La-Mg-Co compound LaMgCo in Cmcm | r²SCAN | volume 24.4 Å³ per atom
Rb2As3 in Fddd | HSE | energy of formation -0.45 eV per atom
lanthanum silver indium selenide (La3AgIn2Se8) in Pmc2_1 | HSE | calculated band gap 1.37 eV
chromium boride (CrB2) in R-3m | phonons alone in PBEsol, at 300 K | mean free path of electrons at 300 K 9.6 nm
Si16BC14N in Pmm2, (100) surface | r²SCAN (remark: may be polar) | surface energy 3.07 J/m²
Hf2ScK6Te6Cl3 in P-31m | r2SCAN+rVV10 (remark: the magnetic order is undecided) | largest atomic moment 0.06 μB | magnetisation 0.01 T | size of the spin polarisation at Fermi level 8 % | lead of parallel spins over the best other order 1 meV per magnetic atom
titanium oxide (Ti5O8) in C2/m | r²SCAN | bulk modulus 173 GPa
Mg4NiO5 in P63/mmc, temperature: 300 | r2SCAN+U | share of the heat-carrying phonons' scattering that is by four-phonon collisions at 300 K by the Boltzmann equation in r2SCAN+U 8.4 % | free path beyond which half of the heat is carried at 300 K by the Boltzmann equation in r2SCAN+U 20.0 nm